DFT results

TiAgAu (P4/nmm) / r2SCAN meta-GGA / intensity reflection coefficient at 450 nm 55 % / intensity reflection coefficient at 550 nm 59 % / intensity reflection coefficient at 633 nm 65 % / intensity reflection coefficient at 650 nm 66 %
ordered CaIn$_{0.2}$Ga$_{0.8}$ (P4/mmm) / r2SCAN meta-GGA / intensity reflection coefficient at 450 nm 53 % / intensity reflection coefficient at 550 nm 65 % / intensity reflection coefficient at 633 nm 71 % / intensity reflection coefficient at 650 nm 71 %
Sc6SeS5 (C2/m) / r2SCAN meta-GGA / intensity reflection coefficient at 450 nm 24 % / intensity reflection coefficient at 550 nm 62 % / intensity reflection coefficient at 633 nm 72 % / intensity reflection coefficient at 650 nm 73 %
BaPd$_{2}$Ag$_{10}$ (Fmmm) / r2SCAN meta-GGA / intensity reflection coefficient at 450 nm 52 % / intensity reflection coefficient at 550 nm 62 % / intensity reflection coefficient at 633 nm 70 % / intensity reflection coefficient at 650 nm 71 %
Nb$_{3}$Mn (Immm) / r2SCAN meta-GGA / intensity reflection coefficient at 450 nm 58 % / intensity reflection coefficient at 550 nm 63 % / intensity reflection coefficient at 633 nm 67 % / intensity reflection coefficient at 650 nm 67 %
CrRhPt2 (I4/mmm) / r2SCAN meta-GGA / intensity reflection coefficient at 450 nm 62 % / intensity reflection coefficient at 550 nm 65 % / intensity reflection coefficient at 633 nm 69 % / intensity reflection coefficient at 650 nm 70 %
La$_{2}$CdSi$_{2}$ (P4/mbm) / r2SCAN meta-GGA / intensity reflection coefficient at 450 nm 48 % / intensity reflection coefficient at 550 nm 54 % / intensity reflection coefficient at 633 nm 51 % / intensity reflection coefficient at 650 nm 51 %
BaLaPt$_{10}$ (Pmmm) / r2SCAN meta-GGA / intensity reflection coefficient at 450 nm 59 % / intensity reflection coefficient at 550 nm 64 % / intensity reflection coefficient at 633 nm 62 % / intensity reflection coefficient at 650 nm 62 %
LaPtZn$_{4}$ (Pmma) / r2SCAN meta-GGA / intensity reflection coefficient at 450 nm 53 % / intensity reflection coefficient at 550 nm 56 % / intensity reflection coefficient at 633 nm 53 % / intensity reflection coefficient at 650 nm 54 %
In$_{2}$RhS$_{4}$ (Imma) / r2SCAN meta-GGA / intensity reflection coefficient at 450 nm 31 % / intensity reflection coefficient at 550 nm 26 % / intensity reflection coefficient at 633 nm 23 % / intensity reflection coefficient at 650 nm 23 %
V$_{2}$Au$_{3}$ (P4/nmm) / r2SCAN meta-GGA / intensity reflection coefficient at 450 nm 51 % / intensity reflection coefficient at 550 nm 48 % / intensity reflection coefficient at 633 nm 48 % / intensity reflection coefficient at 650 nm 48 %
CaRh$_{4}$Bi$_{12}$ (Im$\bar{3}$) / r2SCAN+rVV10 / intensity reflection coefficient at 450 nm 60 % / intensity reflection coefficient at 550 nm 62 % / intensity reflection coefficient at 633 nm 61 % / intensity reflection coefficient at 650 nm 61 %
Sc$_{4}$SbSe$_{2}$S (P2/m) / r2SCAN meta-GGA / intensity reflection coefficient at 450 nm 28 % / intensity reflection coefficient at 550 nm 29 % / intensity reflection coefficient at 633 nm 33 % / intensity reflection coefficient at 650 nm 34 %
Ba$_{2}$Au$_{3}$Sn$_{6}$ (P$\bar{6}$2m) / r2SCAN meta-GGA / intensity reflection coefficient at 450 nm 58 % / intensity reflection coefficient at 550 nm 57 % / intensity reflection coefficient at 633 nm 59 % / intensity reflection coefficient at 650 nm 60 %
LaPt$_{5}$Sn$_{2}$ (Immm) / r2SCAN meta-GGA / intensity reflection coefficient at 450 nm 50 % / intensity reflection coefficient at 550 nm 58 % / intensity reflection coefficient at 633 nm 58 % / intensity reflection coefficient at 650 nm 59 %
PaReAl$_{2}$ (P2$_{1}$/m) / r2SCAN meta-GGA / intensity reflection coefficient at 450 nm 53 % / intensity reflection coefficient at 550 nm 57 % / intensity reflection coefficient at 633 nm 55 % / intensity reflection coefficient at 650 nm 55 %
CaLa$_{4}$Zn$_{5}$ (P4/mmm) / r2SCAN meta-GGA / intensity reflection coefficient at 450 nm 62 % / intensity reflection coefficient at 550 nm 62 % / intensity reflection coefficient at 633 nm 60 % / intensity reflection coefficient at 650 nm 60 %
SrMnAl3 (Pm-3m) / r2SCAN meta-GGA / intensity reflection coefficient at 450 nm 43 % / intensity reflection coefficient at 550 nm 52 % / intensity reflection coefficient at 633 nm 43 % / intensity reflection coefficient at 650 nm 42 %
ZrAu$_{2}$Zn$_{3}$ (P6/mmm) / r2SCAN meta-GGA / intensity reflection coefficient at 450 nm 43 % / intensity reflection coefficient at 550 nm 49 % / intensity reflection coefficient at 633 nm 54 % / intensity reflection coefficient at 650 nm 55 %
SrLa$_{2}$Zn$_{6}$ (P6/mmm) / r2SCAN meta-GGA / intensity reflection coefficient at 450 nm 54 % / intensity reflection coefficient at 550 nm 59 % / intensity reflection coefficient at 633 nm 65 % / intensity reflection coefficient at 650 nm 66 %
AgCuIn$_{2}$Se$_{4}$ (I$\bar{4}$2m) / r2SCAN+rVV10 / intensity reflection coefficient at 450 nm 24 % / intensity reflection coefficient at 550 nm 24 % / intensity reflection coefficient at 633 nm 27 % / intensity reflection coefficient at 650 nm 28 %
Hf$_{4}$C$_{3}$As (P6$_{3}$/mmc) / r2SCAN meta-GGA / intensity reflection coefficient at 450 nm 39 % / intensity reflection coefficient at 550 nm 38 % / intensity reflection coefficient at 633 nm 43 % / intensity reflection coefficient at 650 nm 45 %
La2Pd3Ga4Al (P-4m2) / r2SCAN meta-GGA / intensity reflection coefficient at 450 nm 48 % / intensity reflection coefficient at 550 nm 55 % / intensity reflection coefficient at 633 nm 59 % / intensity reflection coefficient at 650 nm 60 %
Mg$_{3}$PtIn (Pmmn) / r2SCAN meta-GGA / intensity reflection coefficient at 450 nm 68 % / intensity reflection coefficient at 550 nm 69 % / intensity reflection coefficient at 633 nm 72 % / intensity reflection coefficient at 650 nm 72 %
Hf$_{2}$FeCo$_{3}$ (R$\bar{3}$m) / r2SCAN meta-GGA / intensity reflection coefficient at 450 nm 58 % / intensity reflection coefficient at 550 nm 59 % / intensity reflection coefficient at 633 nm 61 % / intensity reflection coefficient at 650 nm 61 %
ordered LaCuSn$_{0.5}$Si$_{0.5}$ (P$\bar{6}$m2) / r2SCAN meta-GGA / intensity reflection coefficient at 450 nm 40 % / intensity reflection coefficient at 550 nm 41 % / intensity reflection coefficient at 633 nm 46 % / intensity reflection coefficient at 650 nm 48 %
SrCa2Zn3 (P4/mmm) / r2SCAN meta-GGA / intensity reflection coefficient at 450 nm 59 % / intensity reflection coefficient at 550 nm 57 % / intensity reflection coefficient at 633 nm 57 % / intensity reflection coefficient at 650 nm 55 %
La$_{4}$OsRhCl$_{2}$ (P2/m) / r2SCAN+rVV10 / intensity reflection coefficient at 450 nm 37 % / intensity reflection coefficient at 550 nm 35 % / intensity reflection coefficient at 633 nm 37 % / intensity reflection coefficient at 650 nm 37 %
Pd5Pt2Au5 (C2/m) / r2SCAN meta-GGA / intensity reflection coefficient at 450 nm 56 % / intensity reflection coefficient at 550 nm 62 % / intensity reflection coefficient at 633 nm 66 % / intensity reflection coefficient at 650 nm 67 %
MgZn2Ga2 (I4/mmm) / r2SCAN meta-GGA / intensity reflection coefficient at 450 nm 77 % / intensity reflection coefficient at 550 nm 73 % / intensity reflection coefficient at 633 nm 69 % / intensity reflection coefficient at 650 nm 69 %
Sc$_{3}$PtGa$_{2}$ (P4/mmm) / r2SCAN meta-GGA / intensity reflection coefficient at 450 nm 50 % / intensity reflection coefficient at 550 nm 55 % / intensity reflection coefficient at 633 nm 58 % / intensity reflection coefficient at 650 nm 59 %
Dy$_{5}$Ge$_{3}$B (P6$_{3}$/mcm) / r2SCAN meta-GGA / intensity reflection coefficient at 450 nm 42 % / intensity reflection coefficient at 550 nm 44 % / intensity reflection coefficient at 633 nm 45 % / intensity reflection coefficient at 650 nm 45 %